Simulation summary

hexagonal calcium gallium silicide CaGa₂Si₂ (#194) / DFT (LDA) / formation energy -0.23 eV per atom
cubic intermetallic VCu₃ (#221) / SevenNet-l3i5 (machine-learned potential) / formation energy 0.26 eV per atom
Sc2GaAlN4 (P4mm) / DFT-HSE06 / formation energy -1.33 eV per atom
trigonal SrMgSbH (#156) / DFT-PBEsol / formation energy -0.69 eV per atom
hexagonal rubidium zinc arsenide RbZnAs (#194) / r²SCAN+D3(BJ) / formation energy -0.57 eV per atom
monoclinic In₂Ga₂N₃As (#8) / rSCAN (remark: doubtful: it includes the strain energy of another functional's geometry) / formation energy -0.14 eV per atom
Hg5Sn3Se8 (R-3m) / DFT-PBEsol / formation energy -0.26 eV per atom
Be2PbZnTe4 (P3m1) / DFT-PBEsol / formation energy -0.22 eV per atom
Sr2Al7GaS14 (P1) / r²SCAN+rVV10 / formation energy -1.49 eV per atom
orthorhombic iridium gallium sulfide IrGaS (#31) / DFT-PBEsol / formation energy -0.48 eV per atom
ScHfN2 (P63/mmc) / vdW-DF-cx (remark: doubtful: it includes the strain energy of another functional's geometry) / formation energy -2.27 eV per atom
CsRb2GaF6 (P-1) / PET-MAD-S 1.6+D3(BJ) (machine-learned potential) / formation energy -3.07 eV per atom